Simulation summary

We ran r2SCAN meta-GGA on ZrPdGa (P$\bar{6}$m2) (in the unit cell of NbPdGa) and found that its average nearest-neighbor distance is 2.633 Å and its mean bond length between the Zr site and its 14 nearest neighbours is 2.892 Å.
We ran r2SCAN meta-GGA on 2H-YCuO2 (P63/mmc) (+2.4% shear strain between [11-20] and [1-100]) and found that its average nearest-neighbor distance is 1.924 Å, its d$_{min}$(Y–first shell) is 2.272 Å and its longest center-to-vertex distance in the Y coordination polyhedron is 2.293 Å.
When TaMo$_2$N$_3$ (Amm2) (in the unit cell of TaNb$_2$N$_3$) is calculated with DFT (PBEsol), the average nearest-neighbor distance is 2.205 Å and the mean bond length between the Mo site and its 6 nearest neighbours is 2.220 Å.
We ran DFT (PBEsol) on PbPtO4 (P2/m, No. 10) (fixed SnPtO4 cell) and found that its average nearest-neighbor distance is 1.998 Å and its mean bond length between the Pb site and its 6 nearest neighbours is 2.145 Å.
When NbBS (R$\bar{3}$m) (in the unit cell of NbBSe) is calculated with r2SCAN+D3(BJ), the average nearest-neighbor distance is 2.262 Å and the mean bond length between the S site and its 3 nearest neighbours is 2.476 Å.
When Fr$_2$CdH$_4$ (I4/mmm) ([001]–[110] shear strain: +3.6%) is calculated with HSE06 hybrid DFT, the average nearest-neighbor distance is 2.352 Å, the d$_{min}$(H–first shell) is 1.927 Å and the longest center-to-vertex distance in the H coordination polyhedron is 2.242 Å.
We ran r2SCAN meta-GGA on ZrAgCuSn (F-43m) (on the lattice of ZrRhCuSn) and found that its average nearest-neighbor distance is 2.791 Å and its mean bond length between the Ag site and its 8 nearest neighbours is 2.791 Å.
We ran r2SCAN meta-GGA on Zr$_2$InAl (P4/mmm) (biaxially strained by +1% in the (100) plane, cell otherwise fixed) and found that its average nearest-neighbor distance is 3.006 Å, its d$_{min}$(Zr–first shell) is 2.984 Å and its longest center-to-vertex distance in the Zr coordination polyhedron is 3.218 Å.
When InAl4AsSb4 (R3m) (on the lattice of GaAl4AsSb4) is calculated with r2SCAN meta-GGA, the average nearest-neighbor distance is 2.595 Å and the mean bond length between the In site and its 4 nearest neighbours is 2.672 Å.
We ran HSE06 hybrid DFT on Cd3ZnSTe3 (R3m) (+3% biaxial strain in the (11-20) plane, other dimensions held) and found that its average nearest-neighbor distance is 2.716 Å, its d$_{min}$(S–first shell) is 2.593 Å and its longest center-to-vertex distance in the S coordination polyhedron is 2.745 Å.
When orthorhombic CsPbBr$_3$ ([001] axis strained by +1.6%, remaining dimensions unchanged) is calculated with r2SCAN meta-GGA, the average nearest-neighbor distance is 3.123 Å, the d$_{min}$(Br–first shell) is 2.872 Å and the longest center-to-vertex distance in the Br coordination polyhedron is 3.256 Å.
When rutile MoO$_2$ (P4$_2$/mnm) ([110]–[001] shear strain: +2.4%) is calculated with r2SCAN meta-GGA, the average nearest-neighbor distance is 1.998 Å, the d$_{min}$(O–first shell) is 1.998 Å and the longest center-to-vertex distance in the O coordination polyhedron is 2.055 Å.
When Ga$_3$NAs$_2$ (P3m1) (biaxially strained by +2.4% in the (10$\bar{1}$0) plane, cell otherwise fixed) is calculated with r2SCAN meta-GGA, the average nearest-neighbor distance is 2.215 Å, the d$_{min}$(Ga–first shell) is 1.962 Å and the longest center-to-vertex distance in the Ga coordination polyhedron is 2.501 Å.
When Cs$_6$Te$_2$SeS (P3) (in the unit cell of Fr$_6$Te$_2$SeS) is calculated with r2SCAN meta-GGA, the average nearest-neighbor distance is 3.417 Å and the average distance from the Cs site to its first coordination shell is 4.206 Å.
We ran r2SCAN meta-GGA on YZnNiSn$_2$ (I$\bar{4}$m2) (in the unit cell of YZnNiGe$_2$) and found that its average nearest-neighbor distance is 2.547 Å and its mean bond length between the Sn site and its 5 nearest neighbours is 2.434 Å.
We ran DFT (PBEsol) on Ba$_2$Rh (Fm$\bar{3}$m) (in the unit cell of Sr$_2$Rh) and found that its average nearest-neighbor distance is 3.121 Å and its mean bond length between the Ba site and its 4 nearest neighbours is 3.121 Å.
When YV2Al4 (I4/mmm) (on the lattice of YNb2Al4) is calculated with r2SCAN meta-GGA, the average nearest-neighbor distance is 2.748 Å and the mean bond length between the V site and its 10 nearest neighbours is 2.820 Å.
When Ni2In3 (P-3m1) (+2% biaxial strain in the (11-20) plane, other dimensions held) is calculated with r2SCAN meta-GGA, the average nearest-neighbor distance is 2.661 Å, the d$_{min}$(In–first shell) is 2.656 Å and the longest center-to-vertex distance in the In coordination polyhedron is 3.213 Å.
When Ba$_3$SrAg$_4$S$_6$ (Cm) (in the unit cell of Ba$_3$SrAg$_4$Se$_6$) is calculated with HSE06 hybrid DFT, the average nearest-neighbor distance is 2.816 Å and the average distance from the S site to its first coordination shell is 2.885 Å.
We ran r2SCAN meta-GGA on CsCu (Pm-3m) (on the lattice of CsAu) and found that its average nearest-neighbor distance is 3.706 Å and its mean bond length between the Cu site and its 8 nearest neighbours is 3.706 Å.
We ran DFT (PBEsol) on Au2AgPdIn2 (C2) (remark: doubtful: the cells may differ in a second way, such as a distortion that only some of them made, so their differences needn't come from the stated change) and found that its average nearest-neighbor distance is 2.881 Å, its a-axis lattice constant is 8.849 Å, its unit-cell parameter b is 5.043 Å, its c-axis lattice parameter is 5.583 Å and its interaxial angle β in the conventional cell is 121.4 deg.
When AlHfZn (I4mm) (on the lattice of MgHfZn) is calculated with r2SCAN meta-GGA, the average nearest-neighbor distance is 2.902 Å and the mean bond length between the Al site and its 12 nearest neighbours is 2.977 Å.
We ran r2SCAN meta-GGA on Heusler TiCo$_2$Ge (biaxially strained by +2% in the (110) plane, cell otherwise fixed) and found that its average nearest-neighbor distance is 2.529 Å, its d$_{min}$(Ge–first shell) is 2.528 Å and its longest center-to-vertex distance in the Ge coordination polyhedron is 2.565 Å.
We ran HSE06 hybrid DFT on InGa$_3$AlP$_5$ (R3m) (in the unit cell of InGa$_3$AlAs$_5$) and found that its average nearest-neighbor distance is 2.469 Å and its mean bond length between the P site and its 4 nearest neighbours is 2.500 Å.
We ran r2SCAN meta-GGA on Sc$_6$TaSbO$_2$ (Fm$\bar{3}$m) (in the unit cell of Sc$_6$TaNbO$_2$) and found that its average nearest-neighbor distance is 2.395 Å and its mean bond length between the Sb site and its 12 nearest neighbours is 3.127 Å.
We ran r2SCAN meta-GGA on WV$_3$C$_4$ (P$\bar{6}$m2) (in the unit cell of WMo$_3$C$_4$) and found that its average nearest-neighbor distance is 2.179 Å and its mean bond length between the V site and its 6 nearest neighbours is 2.193 Å.
We ran r2SCAN meta-GGA on Zr$_3$CdC (Pm$\bar{3}$m) (in the unit cell of Zr$_3$InC) and found that its average nearest-neighbor distance is 2.473 Å and its mean bond length between the Cd site and its 12 nearest neighbours is 3.230 Å.
When Mg$_6$SO$_3$Se$_2$ (P1) (biaxially strained by +3% in the (100) plane, cell otherwise fixed) is calculated with r2SCAN meta-GGA, the average nearest-neighbor distance is 2.144 Å, the d$_{min}$(Mg–first shell) is 1.989 Å and the longest center-to-vertex distance in the Mg coordination polyhedron is 2.327 Å.
When HfV$_3$P$_2$ (I4mm) (biaxially strained by +1.5% in the (110) plane, cell otherwise fixed) is calculated with r2SCAN meta-GGA, the average nearest-neighbor distance is 2.523 Å, the d$_{min}$(Hf–first shell) is 2.548 Å and the longest center-to-vertex distance in the Hf coordination polyhedron is 2.630 Å.
We ran r2SCAN meta-GGA on MgScInSi (Pmmm) (in the unit cell of MgScInAl) and found that its average nearest-neighbor distance is 3.036 Å and its mean bond length between the Si site and its 12 nearest neighbours is 3.056 Å.
We ran r2SCAN meta-GGA on V$_8$SiGe$_3$ (P422) (in the unit cell of Mo$_8$SiGe$_3$) and found that its average nearest-neighbor distance is 2.476 Å and its mean bond length between the V site and its 5 nearest neighbours is 2.590 Å.
We ran r2SCAN meta-GGA on SrCoSi$_6$ (P4/mmm) (in the unit cell of SrCoAl$_6$) and found that its average nearest-neighbor distance is 2.568 Å and its average distance from the Si site to its first coordination shell is 2.678 Å.